Relaxed structures from a DFT study of an extra C atom in amorphous W2N

They can include metastable forms, forms that only their symmetry keeps from distorting, and reference structures, such as a clean host or a free molecule. Many lattices were held, and may come from another functional. Learned potentials proposed many of the starting structures, and made any amorphous part.

A cell of the glass after its guest was taken out (36 N and 72 W atoms), relaxed in r2SCAN:
108
Lattice="11.2979 0.0015 0.185 0.0006 11.2636 0.0506 0.1836 0.0491 11.0177" pbc="T T T"
N 3.568 10.07 0.196
W 3.229 0.783 0.254
N 7.294 0.628 0.514
N 7.114 7.835 0.636
W 6.75 9.861 0.574
W 10.618 4.28 0.659
N 7.174 3.193 0.79
N 1.934 8.195 0.762
W 3.434 5.431 1.002
W 10.774 1.339 1.148
N 1.262 5.212 1.137
W 8.594 6.506 1.211
W 0.259 7.074 1.196
W 1.463 10.069 1.348
W 1.606 3.192 1.546
W 5.75 1.573 1.557
W 5.89 4.583 1.603
N 8.486 9.803 1.679
W 5.579 7.401 1.827
W 4.506 9.926 2.038
N 10.918 10.822 2.146
W 8.394 3.993 2.291
W 8.055 0.409 2.364
N 9.277 2.002 2.595
W 2.878 7.788 2.602
W 10.16 8.942 2.632
W 3.113 0.862 2.807
W 3.8 3.333 2.965
N 8.682 7.538 3.154
W 1.672 5.351 3.27
W 10.706 3.191 3.441
W 10.18 5.895 3.37
N 6.715 1.622 3.461
W 7.542 9.31 3.628
W 4.493 5.766 3.715
W 7.222 6.187 3.676
W 0.562 11.21 3.68
W 5.476 0.122 3.969
W 0.739 8.039 4.174
N 8.8 10.985 4.268
W 6.122 3.355 4.378
W 8.47 1.952 4.548
W 1.515 2.656 4.526
W 5.109 8.346 4.522
W 2.825 9.865 4.527
N 2.172 0.721 4.729
W 8.535 4.48 5.167
W 9.42 7.523 5.228
N 6.378 9.956 5.21
W 2.825 6.984 5.442
N 0.851 9.848 5.402
W 10.03 10.059 5.426
W 3.275 4.313 5.526
W 0.186 5.144 5.509
W 3.81 1.624 5.628
N 7.655 6.598 5.976
W 5.705 5.892 6.128
W 10.572 2.568 6.217
N 6.805 4.069 6.307
N 8.643 1.524 6.445
W 4.681 10.448 6.437
W 0.752 0.472 6.518
W 7.139 8.524 6.479
N 9.694 4.336 6.933
N 8.701 9.912 7.033
W 1.989 9.261 7.137
N 5.109 1.19 7.247
W 5.19 3.374 7.275
W 1.68 3.314 7.514
W 9.145 6.202 7.545
N 2.73 7.348 7.467
W 0.763 6.638 7.609
W 4.687 7.857 7.646
W 9.608 0.308 7.731
W 8.147 3.036 7.736
N 5.893 9.558 7.809
W 3.375 5.427 8.018
W 10.171 8.631 8.051
W 3.245 0.822 8.193
N 1.282 1.308 8.253
N 7.524 5.806 8.696
W 10.561 3.995 8.838
W 7.654 9.869 8.813
N 2.358 10.077 8.925
N 8.112 1.366 8.965
N 6.605 3.513 9.002
W 5.973 1.5 9.073
W 5.64 5.474 9.304
W 4.483 10.047 9.254
W 0.435 10.768 9.349
N 9.721 10.314 9.387
N 5.606 7.444 9.515
W 7.741 7.572 9.732
W 3.696 3.284 9.835
W 1.249 8.35 9.822
N 6.207 10.829 9.912
W 1.303 2.29 10.027
W 1.567 5.174 9.997
W 10.405 6.544 10.031
N 3.092 6.465 10.082
W 8.116 4.626 10.335
N 10.588 2.599 10.418
W 8.669 2.069 10.747
N 5.017 1.912 10.769
W 4.031 8.034 10.829
N 1.292 0.406 10.934
N 4.959 4.52 10.894
W 9.927 8.996 10.904
